First-principles data

Crystal  Symmetry  Theory  Bulk modulus K [GPa]
CsKO  C2/m  DFT-PBEsol  5
FePdPt$_{3}$  Cm  EAM (force field)  276
MgAlInSnO$_{6}$  R3  DFT-PBEsol  177
Ni$_{5}$Pt$_{3}$Sn$_{8}$  C2/m  DFT-PBEsol  136
CuAlF$_{6}$  R$\bar{3}$  DFT-PBEsol  51
V$_{3}$PO$_{7}$  R3m  SevenNet-l3i5 (machine-learned potential)  131
La3Ni7Cu2  C2/m  SevenNet-0 (machine-learned potential)  111
Ca$_{4}$O$_{3}$F$_{2}$  C2/m  SevenNet-0+D3(BJ) (machine-learned potential)  73